Simulation summary

[MACE-MPA-0 (machine-learned potential)] AgGaSe2O8 (C2/m), -1% biaxial strain in the (001) plane: E(ε) − E(0) = 1.095 meV/atom, ⟨σ∥⟩ (tension positive) = -1.168 GPa
[DFT (PBEsol)] CdZn5SSe5 (Cm), +3.6% shear, axes [001] and [010]: E(ε) − E(0) = 2.107 meV/atom, shear stress component = 0.828 GPa
[PET-OMat-S (machine-learned potential)] indium tantalate (InTaO4) (Cmmm), +1% uniaxial deformation along [100]: E(ε) − E(0) = 1.534 meV/atom, longitudinal stress in uniaxial tension (+) or compression (−) = 3.823 GPa
[DFT (r2SCAN)] B2AsSb (R3m), under uniaxial strain of +3% in the [1-100] direction, other dimensions fixed: E(ε) − E(0) = 11.18 meV/atom, longitudinal stress in uniaxial tension (+) or compression (−) = 7.327 GPa
[DFT (PBEsol)] Ba4CaTe5 (I4/mmm), +2.4% biaxial strain in the (110) plane: E(ε) − E(0) = 11.37 meV/atom, ⟨σ∥⟩ (tension positive) = 1.776 GPa
[MACE-MPA-0 (machine-learned potential)] AgInGeSe4 (I-4), under uniaxial strain of +1.5% in the [001] direction, other dimensions fixed: E(ε) − E(0) = 0.879 meV/atom, longitudinal stress in uniaxial tension (+) or compression (−) = 0.684 GPa
[r2SCAN+D3(BJ)] LiInSSe (I212121), +3% uniaxial strain along [100]: E(ε) − E(0) = 1.685 meV/atom, longitudinal stress in uniaxial tension (+) or compression (−) = 0.784 GPa
[DFT (r2SCAN)] 2H-YCuO2 (P63/mmc), +1% biaxial strain in the (0001) plane: E(ε) − E(0) = 1.876 meV/atom, ⟨σ∥⟩ (tension positive) = 1.938 GPa
[SOGGA11] CsRbOsO2F4 (Cm), -3% biaxial strain in the (001) plane: E(ε) − E(0) = 6.357 meV/atom, ⟨σ∥⟩ (tension positive) = -1.117 GPa
[DFT (r2SCAN)] ZnO2 (Pa-3), -4.5% biaxial strain in the (001) plane, other dimensions held: E(ε) − E(0) = 53.57 meV/atom, ⟨σ∥⟩ (tension positive) = -22.30 GPa
[DFT (r2SCAN)] InGa2P2As (I-4m2), +3.6% biaxial strain in the (001) plane: E(ε) − E(0) = 20.03 meV/atom, ⟨σ∥⟩ (tension positive) = 3.791 GPa
[DFT (PBEsol)] aluminum antimonide (AlSb), -2% isotropic strain within the (111) plane: E(ε) − E(0) = 9.017 meV/atom, ⟨σ∥⟩ (tension positive) = -2.461 GPa